Calculations on a (110)-oriented slab of SrTiF$_{6}$ (strontium hexafluorotitanate) (about 9 Å thick (on the ordered crystal's own axes), with Br for the outermost F) with DFT (PBEsol) yield a work function φ of 4.4 eV.
Calculations on SiBiTe3 (space group R-3) with rVV10 yield an effective mass of electrons of 0.10 mₑ.
With HSE06 hybrid DFT, we obtain for a (100)-oriented slab of MgSnN$_{2}$ (magnesium tin nitride) (about 9 Å thick ({10-10} on the underlying hexagonal axes), with Pb for the outermost Sn) an ionisation energy of 5.2 eV.
With r2SCAN+SOC, we obtain for germanium on the tin site (site 2 of 3) in tetragonal AgLa$_{2}$Pt$_{3}$Sn$_{4}$ (space group P$\bar{4}$m2) (1 in 16) a substitution energy E$_{sub}$ of 0.1 eV.
Calculations on a (100)-oriented surface of tetragonal BiTiZn (space group I4/mmm) (12.5 Å film) with HSE06 hybrid DFT yield a calculated bandgap energy of 0.0 eV.
With r2SCAN+rVV10, we obtain for cobalt on the zinc site in zinc aluminate spinel (1 in 4) a substitution energy E$_{sub}$ of 1.3 eV.
Calculations on Fe4Sb4Se3S (space group P1) with MS-PBEl yield a calculated bandgap energy of 0.8 eV.
Calculations on a neutral oxygen-site vacancy (site 4 of 5) in Engel's salt (KMgH$_{9}$C$_{2}$O$_{10}$) (46-atom cell, from the pure elements) with r2SCAN meta-GGA (remark: doubtful: it includes the strain energy of another functional's geometry) yield a formation energy E$_{f}$ of 4.7 eV.